DFT results

Crystal & Symmetry & Functional & Result \\
\hline
monoclinic CaLa$_2$B$_{10}$O$_{19}$ & C2, monoclinic & r²SCAN & mean Bader charge (Ca) 1.66 e; mean Bader charge (La) 2.29 e; mean Bader charge (B) 2.43 e; mean Bader charge (O) -1.61 e \\
monoclinic Y$_6$CTe$_3$S$_2$ & C2/m, monoclinic & r²SCAN & mean Bader charge (Y) 1.70 e; mean Bader charge (C) -2.52 e; mean Bader charge (Te) -1.41 e; mean Bader charge (S) -1.72 e \\
orthorhombic CaMnO(BO$_3$) & Pnma, orthorhombic & r2SCAN+U & mean Bader charge (Ca) 1.63 e; mean Bader charge (Mn) 1.84 e; mean Bader charge (B) 2.41 e; mean Bader charge (O) -1.47 e \\
Y2Se & P-3m1 & r2SCAN+rVV10 & mean Bader charge (Y) 0.79 e; mean Bader charge (Se) -1.59 e \\
Sn2GeS4 & P21/c & r2SCAN+rVV10 & mean Bader charge (Sn) 1.10 e; mean Bader charge (Ge) 1.42 e; mean Bader charge (S) -0.91 e \\
tetragonal Y$_2$MgInC & P4/mmm, tetragonal & r²SCAN & mean Bader charge (Y) 1.63 e; mean Bader charge (Mg) 1.53 e; mean Bader charge (In) -2.17 e; mean Bader charge (C) -2.61 e \\
tetragonal Y$_3$Ru$_2$Pt & P4/mmm, tetragonal & r²SCAN & mean Bader charge (Y) 1.58 e; mean Bader charge (Ru) -1.56 e; mean Bader charge (Pt) -1.64 e \\
CsSmSiS4 & P212121 & r2SCAN+rVV10 & mean Bader charge (Cs) 0.84 e; mean Bader charge (Sm) 1.98 e; mean Bader charge (Si) 2.71 e; mean Bader charge (S) -1.38 e \\
tetragonal Ca$_3$Au$_2$Ga & P4/mmm, tetragonal & r²SCAN & mean Bader charge (Ca) 1.36 e; mean Bader charge (Au) -1.40 e; mean Bader charge (Ga) -1.28 e \\
Ba2CoO4 & Cmcm & r2SCAN+U & mean Bader charge (Ba) 1.59 e; mean Bader charge (Co) 1.63 e; mean Bader charge (O) -1.20 e \\
monoclinic BaSe$_3$ & Pc, monoclinic & r2SCAN+rVV10 & mean Bader charge (Ba) 1.47 e; mean Bader charge (Se) -0.49 e \\
hexagonal GdYO$_2$ & P6$_3$/mmc, hexagonal & r²SCAN & mean Bader charge (Gd) 0.77 e; mean Bader charge (Y) 2.20 e; mean Bader charge (O) -1.48 e \\
hexagonal Co$_3$Al$_9$Si & P6$_3$/mmc, hexagonal & r²SCAN & mean Bader charge (Co) -3.32 e; mean Bader charge (Al) 1.20 e; mean Bader charge (Si) -0.87 e \\
trigonal K$_3$Y(AsO$_4$)$_2$ & P$\bar{3}$m1, trigonal & r²SCAN & mean Bader charge (K) 0.87 e; mean Bader charge (Y) 2.31 e; mean Bader charge (As) 2.82 e; mean Bader charge (O) -1.32 e \\
hexagonal Tl$_3$BO$_3$ & P6$_3$/m, hexagonal & r²SCAN & mean Bader charge (Tl) 0.68 e; mean Bader charge (B) 2.39 e; mean Bader charge (O) -1.48 e \\
ScZr2Rh9 & P4/mmm & r²SCAN & mean Bader charge (Sc) 1.61 e; mean Bader charge (Zr) 1.76 e; mean Bader charge (Rh) -0.57 e \\